DFT results

Q: What does HSE06 give for CuAuMnGeSe4 (I-4) (remark: doubtful: the cell and its end members may not have kept one structure)?
A: The formation energy referenced to the I-42m phases of Cu2MnGeSe4 and Au2MnGeSe4 is -0.800 meV/atom.